Calculated properties

1. gaseous Hf(NMe2)(OEt), name: (dimethylamido)(ethoxo)hafnium: binary-encounter-Bethe (BEB) theory on G0W0 levels//ωB97X-D3(BJ) (remark: not checked against measurements) electron collisional ionisation rate coefficient in a Maxwellian plasma with kT_e = 2 eV 2.9e-15 m³/s, electron collisional ionisation rate coefficient in a Maxwellian plasma with kT_e = 3 eV 1.2e-14 m³/s, electron collisional ionisation rate coefficient in a Maxwellian plasma with kT_e = 5 eV 5e-14 m³/s, electron collisional ionisation rate coefficient in a Maxwellian plasma with kT_e = 10 eV 1.9e-13 m³/s
2. gaseous La(OH)(OiPr)2, name: hydroxodiisopropoxolanthanum: binary-encounter-Bethe (BEB) theory on Hartree-Fock orbitals with an ωB97M-V threshold (remark: not checked against measurements) electron collisional ionisation rate coefficient in a Maxwellian plasma with kT_e = 2 eV 7e-16 m³/s, electron collisional ionisation rate coefficient in a Maxwellian plasma with kT_e = 3 eV 5.3e-15 m³/s, electron collisional ionisation rate coefficient in a Maxwellian plasma with kT_e = 5 eV 3.4e-14 m³/s, electron collisional ionisation rate coefficient in a Maxwellian plasma with kT_e = 10 eV 1.8e-13 m³/s
3. gaseous ZnCl(NiPr2), name: chloro(diisopropylamido)zinc: binary-encounter-Bethe (BEB) theory on G0W0 levels//ωB97X-D3(BJ) (remark: not checked against measurements) electron collisional ionisation rate coefficient in a Maxwellian plasma with kT_e = 2 eV 6.5e-16 m³/s, electron collisional ionisation rate coefficient in a Maxwellian plasma with kT_e = 3 eV 5e-15 m³/s, electron collisional ionisation rate coefficient in a Maxwellian plasma with kT_e = 5 eV 3.3e-14 m³/s, electron collisional ionisation rate coefficient in a Maxwellian plasma with kT_e = 10 eV 1.7e-13 m³/s
4. gaseous HNiPr2, name: diisopropylamine: binary-encounter-Bethe (BEB) theory on G0W0 levels//ωB97X-D3(BJ) (remark: not checked against measurements) electron collisional ionisation rate coefficient in a Maxwellian plasma with kT_e = 2 eV 4.2e-16 m³/s, electron collisional ionisation rate coefficient in a Maxwellian plasma with kT_e = 3 eV 3.6e-15 m³/s, electron collisional ionisation rate coefficient in a Maxwellian plasma with kT_e = 5 eV 2.5e-14 m³/s, electron collisional ionisation rate coefficient in a Maxwellian plasma with kT_e = 10 eV 1.4e-13 m³/s